## ZnO, [1-100], [11-20] shear strain component = +3%
DFT-r2SCAN results
total energy per atom referenced to zero strain: 1.346 meV/atom
σ_shear: 1.219 GPa

## CdZnTe2 in R3m, +4.5% shear strain between [1-100] and [0001]
PET-MAD-S 1.6 (machine-learned potential) results
total energy per atom referenced to zero strain: 2.854 meV/atom
σ_shear: 0.643 GPa

## Bi2OS2 in P4/nmm, biaxially strained by +1.5% in the (110) plane
r²SCAN+D3(BJ) results
total energy per atom referenced to zero strain: 4.684 meV/atom
direction-averaged in-plane stress σip (positive for tension): 2.221 GPa

## Zn2PBr in I-42d, -0.5% uniaxial strain along [001]
DFT-PBEsol results
total energy per atom referenced to zero strain: 0.077 meV/atom
uniaxial tensile stress (negative in compression): -0.216 GPa

## cubic TiS2 in Fd-3m, -2.25% biaxial strain in the (110) plane
DFT-PBEsol results
total energy per atom referenced to zero strain: 6.844 meV/atom
direction-averaged in-plane stress σip (positive for tension): -2.703 GPa

## fluorite CaF2, biaxially strained by +1% in the (110) plane
r²SCAN+D3(BJ) results
total energy per atom referenced to zero strain: 1.281 meV/atom
direction-averaged in-plane stress σip (positive for tension): 1.525 GPa

## Pb2MgSnTe4 in R3m, biaxially strained by -2% in the (11-20) plane
DFT (LDA) results
total energy per atom referenced to zero strain: 7.256 meV/atom
direction-averaged in-plane stress σip (positive for tension): -1.968 GPa

## RbKLi2Se2 in P4mm, -1.5% biaxial strain in the (110) plane
DFT (LDA) results
total energy per atom referenced to zero strain: 2.260 meV/atom
direction-averaged in-plane stress σip (positive for tension): -1.064 GPa

## Mg2ZnN2 in I4/mmm, +2% uniaxial strain along [100], other dimensions held
vdW-DF-C09 results
total energy per atom referenced to zero strain: 3.933 meV/atom
uniaxial tensile stress (negative in compression): 5.137 GPa

## SnSTe in P63mc, +2% uniaxial strain along [1-100]
DFT (LDA) results
remark: doubtful: it relaxed to a cell whose proportions differ from the given one's by over 8%
total energy per atom referenced to zero strain: 1.583 meV/atom
uniaxial tensile stress (negative in compression): 1.033 GPa

## Al2GeSe in I-42d, +3% equibiaxial strain in (001), other strain components zero
SevenNet-0 (machine-learned potential) results
total energy per atom referenced to zero strain: 13.11 meV/atom
direction-averaged in-plane stress σip (positive for tension): 2.639 GPa

## MgSe in R3m, +3% uniaxial strain along [1-100]
SCAN+rVV10 results
total energy per atom referenced to zero strain: 3.525 meV/atom
uniaxial tensile stress (negative in compression): 1.525 GPa

## Al3PAsSb in P3m1, biaxially strained by +0.8% in the (11-20) plane
DFT-PBEsol results
total energy per atom referenced to zero strain: 1.289 meV/atom
direction-averaged in-plane stress σip (positive for tension): 1.105 GPa

## chalcopyrite CuBSe2, uniaxially strained by +3% along [110]
DFT-PBEsol results
total energy per atom referenced to zero strain: 6.312 meV/atom
uniaxial tensile stress (negative in compression): 3.966 GPa

## YSeI in Pmmn, -3% biaxial strain in the (001) plane, other dimensions held
MACE-MPA-0+D3(BJ) (machine-learned potential) results
total energy per atom referenced to zero strain: 17.41 meV/atom
direction-averaged in-plane stress σip (positive for tension): -2.900 GPa

## AlSiCN in P3m1, biaxially strained by -3% in the (11-20) plane
DFT-r2SCAN results
total energy per atom referenced to zero strain: 30.11 meV/atom
direction-averaged in-plane stress σip (positive for tension): -15.55 GPa

## ilmenite-type LiNbO3, [1-100], [11-20] shear strain component = +1.5%
DFT-PBEsol results
total energy per atom referenced to zero strain: 0.429 meV/atom
σ_shear: 0.828 GPa

## YScIn2N4 in P4/mmm, biaxially strained by +3.6% in the (001) plane
PET-OMAD-S (machine-learned potential) results
total energy per atom referenced to zero strain: 29.34 meV/atom
direction-averaged in-plane stress σip (positive for tension): 9.539 GPa

## PdAl in P213, +2% biaxial strain in the (001) plane
PET-MAD-S 1.6 (machine-learned potential) results
total energy per atom referenced to zero strain: 8.519 meV/atom
direction-averaged in-plane stress σip (positive for tension): 4.595 GPa

## ordered In0.25Ga0.75Te0.5Se0.5 in R3m, biaxially strained by -0.5% in the (0001) plane
r²SCAN+D3(BJ) results
total energy per atom referenced to zero strain: 0.421 meV/atom
direction-averaged in-plane stress σip (positive for tension): -0.483 GPa

## Sr2Mg3O5 in Immm, uniaxially strained by +1.6% along [001]
DFT-r2SCAN results
total energy per atom referenced to zero strain: 1.945 meV/atom
uniaxial tensile stress (negative in compression): 2.965 GPa

## zinc-blende InP in F-43m, +3.6% shear strain between [110] and [001]
DFT-PBEsol results
total energy per atom referenced to zero strain: 4.437 meV/atom
σ_shear: 1.560 GPa

## RbNa2SbO4 in I-42m, +3% biaxial strain in the (001) plane
r²SCAN+D3(BJ) results
total energy per atom referenced to zero strain: 9.037 meV/atom
direction-averaged in-plane stress σip (positive for tension): 2.835 GPa

## GeSi7 in P-4m2, +1.5% biaxial strain in the (001) plane
DFT-PBEsol results
total energy per atom referenced to zero strain: 4.536 meV/atom
direction-averaged in-plane stress σip (positive for tension): 2.359 GPa

## KNa2POS3 in Cm, +4.5% equibiaxial strain in (001), other strain components zero
DFT-PBEsol results
total energy per atom referenced to zero strain: 14.07 meV/atom
direction-averaged in-plane stress σip (positive for tension): 2.044 GPa

## ThNF in R-3m, biaxially strained by +2.25% in the (0001) plane
optPBE-vdW results
total energy per atom referenced to zero strain: 11.84 meV/atom
direction-averaged in-plane stress σip (positive for tension): 5.258 GPa

## KRbLaYTe4 in P2/m, +1.6% biaxial strain in the (001) plane, other dimensions held
SOGGA results
total energy per atom referenced to zero strain: 3.790 meV/atom
direction-averaged in-plane stress σip (positive for tension): 1.033 GPa

## AlSb in P63/mmc, biaxially strained by +1% in the (0001) plane
DFT-PBEsol results
remark: doubtful
total energy per atom referenced to zero strain: 1.276 meV/atom

## In4BAs2PSb2 in Cm, biaxially strained by -2.4% in the (001) plane
vdW-DF2 results
total energy per atom referenced to zero strain: 8.718 meV/atom
direction-averaged in-plane stress σip (positive for tension): -1.946 GPa

## CsRbCaCl4 in I4mm, +2.4% equibiaxial strain in (001), other strain components zero
MS2 results
total energy per atom referenced to zero strain: 6.338 meV/atom
direction-averaged in-plane stress σip (positive for tension): 1.081 GPa

## GaBP2 in P3m1, uniaxially strained by +2% along [1-100]
DFT-r2SCAN results
total energy per atom referenced to zero strain: 3.916 meV/atom
uniaxial tensile stress (negative in compression): 3.990 GPa

## HgZn4SeTe4 in Cm, +1.5% biaxial strain in the (001) plane, other dimensions held
Stillinger-Weber (force field) results
total energy per atom referenced to zero strain: 4.769 meV/atom
direction-averaged in-plane stress σip (positive for tension): 1.782 GPa